compound	symmetry	case	functional	remark	result
alpha-cristobalite SiO<sub>2</sub> (101) surface carrying 4.9 × 10¹⁴ single silanols/cm²	-	band of the O-H stretch of hydrogen-bonded OH bonded to Hf and Si (mixed with the O-H stretch of hydrogen-bonded OH bonded to Si; one mode per cell) at the reacting site after the step O-HfI3* + H2O → O-HfI2(OH)* + HI (earlier: HfI4 binds at O-H and loses I as HI), A<sub>cell</sub> = 1.6 nm²	DFT (PBEsol)	such values missed their lab check in r2SCAN+rVV10; the product may have lower forms	harm. freq. 3087 cm-1
a-InGaZnO<sub>4</sub> with 6.9 surface OH sites per nm²	-	band of the O-H stretch of hydrogen-bonded OH bonded to Sn (one mode per cell) at the reacting site after the step O-SnMe3* + H2O → O-SnMe2(OH)* + CH4 (earlier: SnMe4 binds at O-H and loses Me as CH4), A<sub>cell</sub> = 1.2 nm²	r2SCAN+rVV10	such values missed their lab check in r2SCAN+rVV10; one small patch, and a learned potential made the glass; the product may have lower forms	harm. freq. 3417 cm-1; harmonic frequency with H replaced by D 2490 cm-1
otherwise H-covered Si(111)	-	gain peak (mostly the Si-H stretch of SiH bonded to three Si) in the infrared difference spectrum (after less before, reacting groups only, field normal to the surface, 20 cm-1 line width) of the step B2H6(g) → BH3* + BH3(g) (at two neighbouring top atoms (bare Si and bare Si)), 1.2 nm² cell	r2SCAN+rVV10	the product may have lower forms	harm. freq. 2177 cm-1
uncovered (0001) face of ruthenium	-	band of the antisymmetric C-H stretch of CH3 bonded to three Ru (2 modes per cell) at the reacting site after the step OMe* → O* + CH3* (earlier: OMe is adsorbed alone), A<sub>cell</sub> = 1.0 nm²	DFT (PBEsol)	such values missed their lab check in r2SCAN+rVV10; the product may have lower forms	intensity-weighted centroid of the harmonic frequencies 2721 cm-1
beta-Si<sub>3</sub>N<sub>4</sub>	-	phosphorus-oxygen pair (P<sub>Si</sub>–O<sub>i</sub>), charge 0, Cs symmetry, local vibrational mode: the 2nd highest of 3, mostly of atoms other than the defect's P and O, in a phonon gap	HSE06 at r2SCAN's lattice	its lab check passed, but had no case like this	harm. freq. 839 cm-1
wurtzite GaN	P63mc	Mn on Ga's site next to interstitial Be, charge +2, Cs symmetry, local vibrational mode: the 4th highest of 7, mostly of atoms other than the defect's Be, in a phonon gap	DFT (r2SCAN)	its lab check passed, but had no case like this	harm. freq. 497 cm-1
uncovered (111) face of aluminum	-	band of the rock of CH3 bonded to N (mixed with the antisymmetric N-C stretch of CH3 bonded to N; the 3rd highest in wavenumber of 3 such; 7 modes per cell) at the reacting site after the step Hf(NMe2)4 → Hf(NMe2)3* + NMe2*, A<sub>cell</sub> = 1.1 nm²	r2SCAN+rVV10	such values missed their lab check in r2SCAN+rVV10; the product may have lower forms	intensity-weighted centroid of the harmonic frequencies 1072 cm-1; harmonic frequency with H replaced by D 824 cm-1
uncovered (111) face of rhodium	-	band of the in-plane vibration of H bonded to three Rh (the lower in wavenumber of 2 such; one mode per cell) at the reacting site after the step SiH2Cl* → SiH2* + Cl* (earlier: SiH2Cl2 dissociates at its bond to Cl), A<sub>cell</sub> = 1.0 nm²	r2SCAN+rVV10	such values missed their lab check in r2SCAN+rVV10; the product may have lower forms	harm. freq. 569 cm-1; harmonic frequency with H replaced by D 405 cm-1
(0001)-oriented hexagonal La<sub>2</sub>O<sub>3</sub> with a hydroxylated surface (OH coverage: 10.0 nm⁻²)	-	band of the O-H stretch of weakly hydrogen-bonded OH bonded to three La (the lower in wavenumber of 2 such; one mode per cell) at the reacting site before the step O-H* + MoO2Cl2 → O-MoO2Cl* + HCl, A<sub>cell</sub> = 1.2 nm²	DFT (PBEsol)	such values missed their lab check in r2SCAN+rVV10; one of several forms of this termination	harm. freq. 3501 cm-1
bare Mo(110)	-	band of the bend of CH bonded to two C and two Mo (mixed with the C-C stretch of CH bonded to two C and two Mo; C-C stretch of CH bonded to two C and Mo; the 5th highest in wavenumber of 7 such; one mode per cell) at the reacting site before the step C5H5* + H* → CpH (earlier: CpH dissociates at a bond to H), 1.1 nm² cell	DFT (PBEsol)	such values missed their lab check in r2SCAN+rVV10	harm. freq. 973 cm-1
3C-SiC	F-43m	carbon-vacancy pair (CSi–VSi), 3C polytype, charge -1, Cs symmetry, local vibrational mode: the highest of 3, mostly of atoms other than the defect's C, in a phonon gap	HSE06 at r2SCAN's lattice	its lab check passed, but had no case like this	harm. freq. 724 cm-1
hydroxylated monoclinic HfO<sub>2</sub>(-111) with terminal and bridging OH densities of 2.3 and 2.3 nm⁻² respectively	-	band of the Si-O stretch of O bonded to three Hf and Si (mixed with the Hf-O stretch of O bonded to Hf and Si; one mode per cell) at the reacting site after the step O-H* + Si(nPr)Cl3 → O-Si(nPr)Cl2* + HCl, A<sub>cell</sub> = 1.3 nm²	rev-vdW-DF2	such values missed their lab check in r2SCAN+rVV10; the product may have lower forms	harm. freq. 561 cm-1
(NH<sub>2</sub> + H)/AlN(10-10) at full coverage (one NH<sub>2</sub> atop each surface Al, one H atop each surface N)	-	band of the rock of CH3 bonded to N (the 2nd highest in wavenumber of 3 such; 3 modes per cell) at the reacting site after the step N-H* + Hf(NMe2)4 → N-Hf(NMe2)3* + HNMe2, A<sub>cell</sub> = 0.9 nm²	DFT (PBEsol)	the product may have lower forms	intensity-weighted centroid of the harmonic frequencies 1122 cm-1
hydroxylated α-Al2O3(0001), with 15.3 bridging OH per nm²	-	loss peak (mostly the O-H stretch of weakly hydrogen-bonded OH bonded to two Al and Hf) in the infrared difference spectrum (after less before, reacting groups only, field normal to the surface, 20 cm-1 line width) of the step O-H* + (O)2HfCl2* → (O)3HfCl* + HCl (earlier: HfCl4 binds at O-H and loses Cl as HCl, then the grafted group loses Cl as HCl to another O-H), 1.4 nm² cell	r2SCAN+rVV10	such values missed their lab check in r2SCAN+rVV10; the product may have lower forms	harm. freq. 3657 cm-1
diamond-cubic Ge	Fd-3m	Sn on Ge's site next to interstitial H, at the measured lattice, charge -1, C3v symmetry, local vibrational mode: the highest of 2, mainly a stretch of Ge-H	DFT (r2SCAN)	the cell may be too small	harm. freq. 1424 cm-1; vibrational wavenumber in the harmonic approximation using a cell with 64 sites and a single k point 1468 cm-1; harmonic wavenumber with deuterium substituted for the hydrogen atom of the defect 1011 cm-1
ordered Hf<sub>0.5</sub>Zr<sub>0.5</sub>O<sub>2</sub>	Pc	nitrogen-scandium pair (NO–ScHf), polar orthorhombic phase, Hf and Zr in alternate (001) planes, charge +1, at a 3-fold site of O, C1 symmetry, local vibrational mode: the only one, mainly a stretch of O-N	RPBE at r2SCAN's lattice	its lab check passed, but had no case like this	harm. freq. 943 cm-1
C-type Y<sub>2</sub>O<sub>3</sub>	-	nitrogen-vacancy pair (NO–VO), charge +1, C1 symmetry, local vibrational mode: the only one, mainly a stretch of Y-N	DFT (r2SCAN)	its lab check passed, but had no case like this	harm. freq. 671 cm-1; harmonic vibrational frequency with the defect's ¹⁴N replaced by ¹⁵N 655 cm-1
uncovered (110) face of tungsten	-	band of the bend of CH bonded to two C and W (mixed with the C-C stretch of CH bonded to two C and W; the highest in wavenumber of 7 such; 3 modes per cell) at the reacting site after the step aniline → NHPh* + H* (aniline dissociates at a bond to H), A<sub>cell</sub> = 1.1 nm²	rev-vdW-DF2	such values missed their lab check in r2SCAN+rVV10; the product may have lower forms	intensity-weighted centroid of the harmonic frequencies 1315 cm-1
zinc-blende InP	F-43m	C on P's site next to a vacancy of P, charge +2, Cs symmetry, local vibrational mode: the highest of 3, mainly a stretch of In-C	PBEsol at r2SCAN's lattice	-	vibrational wavenumber in the harmonic approximation using a cell with 64 sites and a single k point 576 cm-1